According to r2SCAN+rVV10, anatase TiO2 with 2 Nd for Ti and 1 O vacancy in 16 formula units (lowest arrangement found, stress-free, space group P1, the ideal anatase cell's axes a ≤ b) (remark: not checked against measurements; the anatase cell is partly reconstructed; functionals give different space groups) has a maximum angular distortion of the unit cell from 90° of 1.5 degrees.